* GeSi3 in R3m, As substituting for Ge, under +4.5% of biaxial strain in the (0001) plane ({111} on the underlying cubic axes), 12.5% As: DFT (PBE) lattice parameter along the a axis 4.096 Å, lattice parameter c 18.72 Å, average distance from the dopant site to its 4 nearest neighbors 2.509 Å, atomic volume change ΔΩ/Ω_0 -0.915 %
* ScPb₂BiO₆ in Amm2, no. 38: DFT (r2SCAN) lattice parameter along the a axis 8.297 Å, lattice constant b 5.921 Å, lattice parameter c 5.976 Å, volumetric mass density 8.646 g/cc, avg. NN distance r_NN 2.128 Å, mean Bi–neighbor distance (4 nearest neighbors) 2.068 Å
* AgAu₇ in Fm-3m, no. 225, Cu atom occupying an Au lattice site (next to 2 Ag and 10 Au), site fraction 1/28: DFT (r2SCAN) lattice parameter along the a axis 8.221 Å, average distance from the dopant site to its 12 nearest neighbors 2.857 Å, atomic volume change ΔΩ/Ω_0 -0.897 %
* Cd6S3SeTe2 in P3m1, I substituting for Te (site 1 of 2), 1 in 6: DFT (PBE) lattice parameter along the a axis 4.390 Å, lattice parameter c 21.61 Å, average distance from the dopant site to its 4 nearest neighbors 3.075 Å, atomic volume change ΔΩ/Ω_0 1.388 %
* InAl₂PAs₂ in Imm2, no. 44: DFT (PBE) lattice parameter along the a axis 4.089 Å, lattice constant b 4.108 Å, lattice parameter c 17.43 Å, volumetric mass density 3.964 g/cc, avg. NN distance r_NN 2.476 Å, min. internuclear distance 2.417 Å
* SnHgSeTe in Pm, Al substituting for Hg (next to 1 Se and 5 Te), under -1.6% of biaxial strain in the (100) plane ({100} on the underlying tetragonal axes), 1 in 8: rVV10 lattice parameter along the a axis 4.400 Å, lattice constant b 4.261 Å, lattice parameter c 12.33 Å, average distance from the dopant site to its 6 nearest neighbors 2.888 Å, atomic volume change ΔΩ/Ω_0 -0.670 %
* ordered AlP₀.₂₅As₀.₅Sb₀.₂₅ in P-42m, no. 111, Se atom occupying a P lattice site, site fraction 1/8: DFT (r2SCAN) lattice parameter along the a axis 5.758 Å, lattice parameter c 5.756 Å, average distance from the dopant site to its 4 nearest neighbors 2.582 Å, atomic volume change ΔΩ/Ω_0 0.279 %
* CuTeBr in Fddd, no. 70: PBE+D3(BJ) lattice parameter along the a axis 4.992 Å, lattice constant b 22.29 Å, lattice parameter c 22.63 Å, volumetric mass density 5.719 g/cc, avg. NN distance r_NN 2.505 Å, mean interlayer spacing ⟨d⟩ 5.572 Å
* MgY₂Se₄ spinel: DFT (PBE) lattice parameter along the a axis 11.68 Å [experimental value: a = 11.57 Å (spinel)]
* WNbSeSTe₂ in P3m1, no. 156: rVV10 lattice parameter along the a axis 3.504 Å, lattice parameter c 13.52 Å, volumetric mass density 7.427 g/cc, avg. NN distance r_NN 2.633 Å, mean S–neighbor distance (3 nearest neighbors) 2.488 Å, mean Se–neighbor distance (3 nearest neighbors) 2.612 Å
* MnCoB₄ in Pmm2, no. 25: DFT (PBEsol) lattice parameter along the a axis 2.809 Å, lattice constant b 4.337 Å, lattice parameter c 3.743 Å, volumetric mass density 5.721 g/cc, avg. NN distance r_NN 1.877 Å, min. internuclear distance 1.786 Å
* ordered Ge₁.₅Si₁.₅N₄ in R3, no. 146, C atom occupying a N lattice site (next to 3 Ge), site fraction 1/16: DFT (PBEsol) lattice parameter along the a axis 9.451 Å, lattice parameter c 5.721 Å, average distance from the dopant site to its 3 nearest neighbors 1.863 Å, atomic volume change ΔΩ/Ω_0 1.062 %